Simulation summary

According to HSE06+BSE, Mg4TiSnO8 in P-1 has a binding energy E_bind of the lowest momentum-direct exciton of 1.282 eV, an EX (lowest bright state) of 3.487 eV and a refractive index at 589 nm including excitonic effects of 2.000.